Calculated properties

Within GGA-PBE, rhombohedral AlNbCSi (space group R3m) is found to have a ΔHf of -0.22 eV per atom.

Sc2InGaN4 (space group I4/mmm) (+3% biaxial strain in the (001) plane) was studied in GGA-PBE, where its mean atomic volume equals 11.9 Å³/atom.